First-principles data

## KLa12BiSn2O24 (R3)
r²SCAN results
calculated band-gap energy: 1.33 eV

## Mg6Cd2S7Cl2 (Immm)
r²SCAN+rVV10 results
E_f: -1.54 eV atom⁻¹

## half-Heusler FeNiSb
r²SCAN results
shear modulus of elasticity: 49 GPa
Young's modulus E: 129 GPa

## GaSbO4 (P2/c)
r²SCAN results
atomic volume: 10.6 Å3/atom

## TiVRu2 (Fm-3m)
r²SCAN results
shear modulus of elasticity: 106 GPa
Young's modulus E: 276 GPa

## Pd7B4(011) slab (P2_1/c)
r²SCAN results
surface energy: 1.50 J m⁻²

## Ir2TaGa (I4/mmm)
r²SCAN results
magnetization M: 0.00 μ_B/atom

## NaGa2HfSiN5 (Pm)
HSE results
calculated band-gap energy: 2.04 eV

## Sc2W3N6 (Cm)
r²SCAN results
E_f: -1.26 eV atom⁻¹

## ZnBe2N2 (P-3m1), (01-12) surface
r²SCAN results
surface energy: 1.39 J m⁻²

## In2SiF6 (C2/m)
r²SCAN results
crystallographic density Dx: 4.29 g cm⁻³
E_hull (compound itself excluded from the hull): 10 meV per atom
E_coh: 4.39 eV atom⁻¹

## NiAs-type BeSe(21-30) slab
r²SCAN results
remark: perhaps lowered by a distortion
surface energy: 0.16 J m⁻²

## CuZnSeCl (Pmmn)
HSE06+D3 results
E_f: -0.70 eV atom⁻¹

## Sc2C(10-17) slab (R-3m)
r²SCAN results
surface energy: 1.26 J m⁻²

## NaMg2GaTe4 (I-42m)
r²SCAN+rVV10 results
E_f: -0.84 eV atom⁻¹

## CaZrSb2 (R-3m), compare: mixture
RPBE results
volume V from the Hammer–Hansen–Nørskov functional (RPBE): 29.20 Å3/atom
E_form (GGA-RPBE): -0.785 eV atom⁻¹

## HgCd2F6 (P3112)
a fit to the RPA's screening (on r²SCAN's bands) results
inverse range of the dielectric screening: 1.44 Å⁻¹

## GeS2 (P-3)
r²SCAN+D4 results
calculated band-gap energy: 0.99 eV
experiment: GeS2 (phase not stated): band gap = 3.4 eV

## TaNi2Ru (P4_2/mmc)
r²SCAN results
crystallographic density Dx: 12.89 g cm⁻³
E_hull (compound itself excluded from the hull): -9 meV per atom
E_coh: 6.19 eV atom⁻¹
density of states at the Fermi level: 0.44 per eV per atom

## NaAlSiSe4(001) slab (I-4)
r²SCAN results
surface energy: 0.46 J m⁻²

## Li6Ir7Te14 (P-3m1)
r²SCAN+D4 results
E_exf: 40.8 meV/Å²
E_exf (no vdW term): 21.4 meV/Å²

## Zr2ReAl3 (P6_3/mmc)
r²SCAN results
atomic volume: 17.4 Å3/atom

## K5InMo4O16 (C2/c)
r²SCAN results
magnetization M: 0.00 μ_B/atom

## Mg31Pd2Zr15O64 (Pm)
HSE results
calculated band-gap energy: 2.34 eV

## pseudowollastonite-type SrGeO3 (C2/c)
r²SCAN+rVV10 results
energy separation to the next conduction band at the CBM: 1.53 eV
minimum energy spacing between the highest and second-highest valence bands near the band edge: 0.00 eV
minimum eigenvalue of the hole effective-mass tensor: 2.67 mₑ
effective hole mass mh* along the direction of largest mass: 6.13 mₑ
abs(Ev↑ − Ev↓): 0.00 eV
energy separation between the highest and second-highest valence bands at the VBM k-point: 0.10 eV

## MgSi7P2 (I-4m2), neutral magnesium-site vacancy (V(Mg)), Mg-rich conditions
r²SCAN results
formation energy E_f: 2.84 eV

## ScHf3O6(001) slab (Cmm2)
r²SCAN results
surface energy: 1.43 J m⁻²

## Tl10Sr9O14 (C2/m)
r²SCAN results
crystallographic density Dx: 7.49 g cm⁻³
E_hull (compound itself excluded from the hull): 20 meV per atom
E_coh: 4.26 eV atom⁻¹

## La2CdAs4 (P2_1)
r²SCAN results
shear modulus of elasticity: 38 GPa
Young's modulus E: 94 GPa

## Li2Si4O9 (Ccc2)
r²SCAN+rVV10 results
E_f: -2.93 eV atom⁻¹

## Ag3Sn5P6 (I-43m), neutral silver-site vacancy (V(Ag)), Ag-rich conditions
r²SCAN results
formation energy E_f: 1.05 eV

## BiAlO3 (Pcca)
r²SCAN results
r2SCAN high-frequency relative permittivity: 4.37